Calculated properties

When CaHg2In (space group Fm-3m) is calculated with r²SCAN+rVV10, the shear modulus G is 13 GPa and the Young's modulus is 36 GPa.

When monoclinic GaFeMn4 (space group C2/m, no. 12) is calculated with r²SCAN, the shear modulus G is 72 GPa and the Young's modulus is 173 GPa.